Computed values

[r2SCAN] Mo2N (space group Pmmn): small-sphere absorption in water over the 400–700 nm range = 7.7 μm²/μm³, small-sphere absorption in water over the 700–1350 nm range = 3.4 μm²/μm³
[r2SCAN] Nb₃RhN (space group Cmcm, No. 63): small-sphere absorption in water over the 400–700 nm range = 12 μm²/μm³, small-sphere absorption in water over the 700–1350 nm range = 3.8 μm²/μm³
[r2SCAN] Ca₆InGa (space group I4/mmm, No. 139): small-sphere absorption in water over the 400–700 nm range = 52 μm²/μm³, small-sphere absorption in water over the 700–1350 nm range = 4.9 μm²/μm³
[r2SCAN] CuAg2Zn4 (space group C2/m): small-sphere absorption in water over the 400–700 nm range = 12 μm²/μm³, small-sphere absorption in water over the 700–1350 nm range = 2.3 μm²/μm³
[r2SCAN] TiV2Au (space group P42/mmc): small-sphere absorption in water over the 400–700 nm range = 13 μm²/μm³, small-sphere absorption in water over the 700–1350 nm range = 3.8 μm²/μm³
[r2SCAN] BaNi₂N₄ (space group Cmmm, No. 65): small-sphere absorption in water over the 400–700 nm range = 21 μm²/μm³, small-sphere absorption in water over the 700–1350 nm range = 8.2 μm²/μm³
[r2SCAN] Ba₂Au₅Zn₅ (space group Pmmm, No. 47): small-sphere absorption in water over the 400–700 nm range = 25 μm²/μm³, small-sphere absorption in water over the 700–1350 nm range = 3.6 μm²/μm³
[r2SCAN] Sc₆Zn₅Ge (space group Cmmm, No. 65): small-sphere absorption in water over the 400–700 nm range = 16 μm²/μm³, small-sphere absorption in water over the 700–1350 nm range = 4.2 μm²/μm³